Calculated properties

When NbW₃S₈ (#187) (-2% axial strain in the [0001] direction) is calculated with GGA-PBEsol, the density of states within about 0.4 eV of the Fermi energy is 0.185 states/eV per atom.

When TaWSe₄ (#164) (-1.6% axial strain in the [11̄00] direction) is calculated with DFT-LDA, the density of states within about 0.4 eV of the Fermi energy is 0.343 states/eV per atom.

When orthorhombic SrNbO₃ is calculated with revTPSS, the density of states within about 0.4 eV of the Fermi energy is 0.267 states/eV per atom.

When TaNbC₂ (#174) (keeping the TaNbN₂ lattice) is calculated with GGA-PBE, the density of states within about 0.4 eV of the Fermi energy is 0.584 states/eV per atom.

We ran WC on Hf7CN6 (R-3m) and found that its density of states within about 0.4 eV of the Fermi energy is 0.286 states/eV per atom.

We ran PW91 on defect pyrochlore CsW₂O₆ (ε_biax = +1% in the (001) plane) and found that its density of states within about 0.4 eV of the Fermi energy is 0.505 states/eV per atom.

When ZrTi₃Se₈ (#115) is calculated with GGA-PBE, the density of states within about 0.4 eV of the Fermi energy is 0.371 states/eV per atom.

When a sheet of TiTe2 is calculated with GGA-PBE, the density of states within about 0.4 eV of the Fermi energy is 0.489 states/eV per atom.